Zr2ZnN in Cmcm / r2SCAN / net magnetic moment 0.00 μB per atom
anti-Th3P4-type La4Sb3(1 0 0) surface / PBEsol / surface energy 0.91 J/m²
TlSr2La2Ni2O9 in Fmm2 / r2SCAN / volume 13.5 Å³ per atom
C2CrSc in Pnma, orthorhombic / r2SCAN / bulk modulus 195 GPa
magnesium selenate (MgSeO4) in Cmcm, orthorhombic / optB86b-vdW / density 3.79 g/cm³ / energy above competing phases -25 meV/atom
BHg2Rh2 in Cmcm, orthorhombic / HSE06 / calculated band gap 0.00 eV
Nd4O9Sr3 in Cc, monoclinic / HSE06 / volume 15.5 Å³ per atom
Ag2HgPbSSe3(1 3 0) surface in Cm, monoclinic / r2SCAN+rVV10 / surface energy 0.37 J/m²
rock-salt MgS in Fm-3m / DD-RSH-CAM / calculated band gap 4.47 eV
black dioptase (copper metasilicate) / r2SCAN / formation energy -2.07 eV per atom
Ag8Al7O16W in P-3m1, trigonal / r2SCANh / density 6.83 g/cm³ / energy above competing phases 174 meV/atom
yttrium hexaboride (YB6) in Pm-3m, cubic / r2SCAN / formation energy -0.46 eV per atom
Al2Ca3Ge3(2 0 1) surface in Pnma, orthorhombic / r2SCAN / surface energy 0.91 J/m²
In6Ni3Pb in Pmmn, orthorhombic / r2SCAN / net magnetic moment 0.00 μB per atom
double perovskite barium holmium tantalate / G0W0 with the Bethe-Salpeter equation (from r2SCAN) (remark: 4f levels left out) / calculated optical gap by G0W0 and the Bethe-Salpeter equation 4.90 eV / energy of the lowest direct exciton by G0W0 and the Bethe-Salpeter equation 4.90 eV / calculated binding energy of the exciton that the optical gap counts 0.66 eV
CuNi2(0001) surface in P-3m1, trigonal / RPBE / adsorption energy of C by RPBE 2.217 eV / adsorption energy of CH3 by RPBE 0.83 eV / adsorption energy of C less that of CH3 by RPBE 1.39 eV
perovskite lanthanum lutetium oxide / r2SCAN / electronic permittivity by r2SCAN 4.36
Heusler Co2MnSb(1 1 0) surface in Fm-3m, cubic / r2SCAN / work function 4.36 eV
CsSe3Te in P21/c, monoclinic / r2SCAN / net magnetic moment 0.00 μB per atom
MnRh2Te4 in C2/m, monoclinic / r2SCAN+rVV10 / formation energy -0.38 eV per atom
BaF7VZn in P21/c, monoclinic / r2SCAN+rVV10 / shear modulus 32 GPa / Young's modulus 83 GPa
PSbTh2 in R-3m, rhombohedral / PBEsol / shear modulus 44 GPa / Young's modulus 115 GPa
Mg3Pt(11-20) surface in P63cm, hexagonal / RPBE / adsorption energy of N by RPBE 0.24 eV
Hf2Sn in I4/mcm, tetragonal / r2SCAN / net magnetic moment 0.00 μB per atom